{"formula": "Al2Ti", "sg": "Cmmm", "case": "randomly placed Al atoms on Ti sites, 6.2 per 100 lattice sites, or 19% of the Ti sites", "xc": "DFT-PBEsol", "mass density [g/cm^3]": 3.45, "volume dilatation referred to a perfect lattice of as many sites (uncertain by no less than 0.5 percentage points) [%]": 1.0}